{"formula": "Hf3Ti3Ge2Si", "sg": "P-62m, No. 189", "xc": "DFT-PBEsol", "lowest optical phonon at the zone centre (negative if imaginary) [cm⁻¹]": 111.3}
{"formula": "SrCa3Ge2", "sg": "Pmc21, No. 26", "xc": "PET-OMat-S (machine-learned potential)", "remark": "without LO-TO splitting", "highest zone-center phonon frequency [cm-1]": 205}
{"formula": "Sc3ZrGe2C2", "sg": "P3m1, No. 156", "case": "Ti dopant on a Zr site (Ti_Zr), 1 out of 4", "xc": "DFT (r2SCAN)", "substitution energy [eV]": 0.07}
{"formula": "Ge7Si", "sg": "Pm, No. 6", "case": "neutral missing Si atom (V_Si) (site 1 of 2), 32-atom supercell, Si-rich conditions", "xc": "DFT (r2SCAN)", "remark": "doubtful", "formation energy [eV]": 2.47}
{"formula": "NiAs-type SnCu", "case": "Al dopant on a Sn site (Al_Sn), 1 out of 16", "xc": "MACE-MPA-0 (machine-learned potential)", "substitution energy [eV]": 0.09}
{"formula": "In6GaSb7", "sg": "P1, No. 1", "case": "neutral missing In atom (V_In) (site 2 of 6), 28-atom supercell, referenced to the pure elements", "xc": "PET-MAD-S 1.6 (machine-learned potential)", "formation energy [eV]": 2.70}
{"formula": "scheelite LuVO4(101)", "case": "film thickness 4.5 Å", "xc": "r²SCAN+rVV10", "calculated smallest direct gap [eV]": 3.992, "experiment": "bulk LuVO4 (I41/amd): band gap 3.8 eV (single crystal)"}
{"formula": "D022 TiAl3", "case": "Mo dopant on a Ti site (Mo_Ti), 1 out of 9", "xc": "PET-OMat-S (machine-learned potential)", "substitution energy [eV]": 0.21}
{"formula": "MgB7", "sg": "C2/m, No. 12", "case": "Cl dopant on a B site (Cl_B) (site 1 of 5), 1 out of 56", "xc": "TM", "remark": "doubtful: it includes the strain energy of another functional's geometry", "substitution energy [eV]": 7.29}
{"formula": "Cs3RbKNaAs2", "sg": "P3m1, No. 156", "xc": "hybrid DFT (HSE06)", "energy of mixing from Rb4KNaAs2 and Cs4KNaAs2 in the P-6m2 structure [meV/atom]": 3.303}
{"formula": "La5AgIn4(110)", "sg": "P4/mmm, No. 123", "case": "film thickness 10.4 Å", "xc": "r²SCAN+SOC", "work function [eV]": 2.85}
{"formula": "V3PtN(100)", "sg": "C2/m, No. 12", "case": "film thickness 4.4 Å", "xc": "PET-OMat-S (machine-learned potential)", "surface energy [J/m2]": 2.45}
{"formula": "WGe2", "case": "(101) film, about 12 Å thick, with Al for the outermost Ge", "xc": "DFT (r2SCAN)", "work function [eV]": 4.48}
{"formula": "Mn4Co3Ni(110)", "sg": "P4/mmm, No. 123", "case": "film thickness 4.0 Å", "xc": "hybrid DFT (HSE06)", "calculated band gap [eV]": 0.00}
{"formula": "RhGaSe3", "case": "neutral Rh vacancy in a sheet, 20-atom cell", "xc": "DFT-PBEsol", "remark": "doubtful: the cell, or its vacuum, may be too small for this result", "calculated widest gap near the Fermi level [eV]": 0.547, "calculated gap between filled and empty levels [eV]": 0.000}
{"formula": "Mg2Al2S2Se3", "case": "2D sheet", "xc": "DFT (r2SCAN)", "calculated widest gap near the Fermi level [eV]": 2.144, "calculated gap between filled and empty levels [eV]": 2.144}
{"formula": "RhCo2Ni2Al5", "sg": "P4/mmm", "xc": "PET-OMat-S (machine-learned potential)", "volume [Å³/atom]": 12.2}
{"formula": "Ga2SiSe(110)", "sg": "I-42d, No. 122", "case": "film thickness 4.0 Å", "xc": "HISS", "electron affinity [eV]": 3.66}
{"formula": "InBi4Se7", "sg": "P-3m1, No. 164", "case": "neutral native In interstitial (In_i), calculated in a cell of 36 atoms", "xc": "rVV10", "density of states within about 0.4 eV of the Fermi level [states/eV per atom]": 0.276}
{"formula": "Hf2ZrC3", "sg": "I4/mmm", "xc": "DFT (r2SCAN)", "calculated band gap [eV]": 0.00}
{"formula": "Ti3SiGe2", "sg": "P63/mmc, No. 194", "case": "Ta dopant on a Ti site (Ta_Ti) (next to 6 Ge), 1 out of 18", "xc": "HISS", "density of states within about 0.4 eV of the Fermi level [states/eV per atom]": 0.237}
{"formula": "Ti3Te2", "sg": "I4/mmm, No. 139", "case": "2D sheet, thickness of 3 layers", "xc": "HSE06+D3(BJ)", "calculated band gap [eV]": 0.00}
{"formula": "gillardite (H6Cu3NiO6Cl2)", "case": "neutral native O interstitial (O_i), calculated in a cell of 36 atoms", "xc": "DFT (r2SCAN)", "calculated widest gap near the Fermi level [eV]": 0.617, "calculated gap between filled and empty levels [eV]": 0.617}
{"formula": "Pt4In", "sg": "Imma", "xc": "rev-vdW-DF2", "calculated band gap [eV]": 0.00}
{"formula": "WMo2O6", "sg": "P42/mnm", "xc": "TASK", "calculated band gap [eV]": 0.00}
{"formula": "PtNb2S4Se2", "sg": "C2/m, No. 12", "xc": "rVV10", "density of states within about 0.2 eV of the Fermi level [states/eV per atom]": 0.189}
{"formula": "Sn2Se3", "sg": "R-3c", "case": "(0001) surface, 9.7 Å film", "xc": "PET-MAD-S 1.6 (machine-learned potential)", "surface energy [J/m2]": 0.10}
{"formula": "NbW3CN3", "sg": "P-6m2, No. 187", "case": "Mo dopant on a W site (Mo_W), 1 out of 9", "xc": "DFT-PBEsol", "density of states within about 0.4 eV of the Fermi level [states/eV per atom]": 0.347}
{"formula": "MoPd2Au2(10-10)", "sg": "P-3m1, No. 164", "case": "film thickness 9.7 Å", "xc": "BLYP", "density of states within about 0.2 eV of the Fermi level [states/eV per atom]": 0.653}
{"formula": "CuZnP2O7", "sg": "C2", "case": "F substituting for O (site 1 of 4), 1 in 28", "xc": "BEEF-vdW", "calculated widest gap near the Fermi level [eV]": 2.488}
{"formula": "Ga3AlP4", "sg": "P3m1, No. 156", "case": "neutral missing Ga atom (V_Ga) (site 6 of 6), calculated in a cell of 48 atoms", "xc": "hybrid DFT (HSE06)", "remark": "doubtful: the moment doesn't fit the electron count, so bands are partly filled on this k-mesh", "calculated widest gap near the Fermi level [eV]": 1.146, "calculated gap between filled and empty levels [eV]": 0.000, "net spin moment of the cell [μB]": 2, "largest spin moment on one atom [μB]": 0.323}
{"formula": "HfSnO4", "sg": "Pmn21, No. 31", "case": "N dopant on an O site (N_O) (next to 2 Hf and 1 Sn), dopant: N, 6.25%", "xc": "DFT (r2SCAN)", "lattice constant a [Å]": 3.217, "lattice constant b [Å]": 9.609, "lattice constant c [Å]": 4.806, "mean distance from the doped site to its 3 nearest neighbours [Å]": 2.134, "change in volume per atom [%]": 0.829}